{"formula": "HgZnSnTe4", "sg": "P-421m", "case": "temperature: 600, bands: hse06, carriers: electrons, doping: 19", "xc": "perturbation theory (r²SCAN)", "high-frequency dielectric constant ε∞ used in the AMSET calculation": 10.6}
{"formula": "full-Heusler Fe₂TiSi", "case": "temperature: 900, bands: hse06, carriers: holes, doping: 19", "xc": "perturbation theory (r²SCAN)", "high-frequency dielectric constant ε∞ used in the AMSET calculation": 25.5}
{"formula": "ScSiSe3", "sg": "R-3", "case": "temperature: 300, bands: hse06, carriers: electrons, doping: 19", "xc": "perturbation theory (r²SCAN)", "high-frequency dielectric constant ε∞ used in the AMSET calculation": 7.2}
{"formula": "NaBiTeSe", "sg": "R3m, rhombohedral", "case": "temperature: 900, bands: hse06, carriers: holes, doping: 19", "xc": "perturbation theory (r²SCAN)", "high-frequency dielectric constant ε∞ used in the AMSET calculation": 10.7}
{"formula": "La₃BiO₇", "sg": "Cmcm, orthorhombic", "case": "temperature: 900, bands: hse06, carriers: electrons, doping: 19", "xc": "perturbation theory (r²SCAN)", "high-frequency dielectric constant ε∞ used in the AMSET calculation": 4.6}
{"formula": "KAg3Sn4Ge3Si3As12", "sg": "R3", "case": "temperature: 300, bands: hse06, carriers: holes, doping: 19", "xc": "perturbation theory (r²SCAN)", "high-frequency dielectric constant ε∞ used in the AMSET calculation": 15.0}
{"formula": "RaCd2Sb2", "sg": "Pnma", "case": "temperature: 600, bands: hse06, carriers: electrons, doping: 19", "xc": "perturbation theory (r²SCAN)", "high-frequency dielectric constant ε∞ used in the AMSET calculation": 14.5}
{"formula": "Au₃ScO₆", "sg": "P1̄, triclinic", "case": "temperature: 900, bands: hse06, carriers: electrons, doping: 19", "xc": "perturbation theory (r²SCAN)", "high-frequency dielectric constant ε∞ used in the AMSET calculation": 6.5}